r²SCAN run on CaCrN2 [I-42d] finished: net moment = 0.50 μB/atom
r²SCAN run on rock-salt CaO [Fm-3m] finished: net moment = 0.00 μB/atom
r2SCAN+rVV10 run on Sr3SnSe4 [R3m] finished: net moment = 0.00 μB/atom
r2SCAN+U run on RbBaCoF6 [F-43m] finished: net moment = 0.00 μB/atom
r²SCAN run on lithium barium phosphate (LiBaPO4) [P31c] finished: net moment = 0.00 μB/atom
r²SCAN run on BaGe5 [P6/mmm] finished: net moment = 0.00 μB/atom
r²SCAN run on half-Heusler YNiSb finished: net moment = 0.00 μB/atom
r2SCAN+rVV10 run on PtPoTe [P-3m1] finished: net moment = 0.00 μB/atom
r2SCAN+rVV10 run on CsKNa2Te2 [P4mm] finished: net moment = 0.00 μB/atom
r²SCAN run on tetragonal perovskite SrNbO3 [I4/mcm] finished: net moment = 0.00 μB/atom
r2SCAN+rVV10 run on β-potassium ditelluride finished: net moment = 0.00 μB/atom
r2SCAN+rVV10 run on AuGaGeSe4 [I-4] finished: net moment = 0.00 μB/atom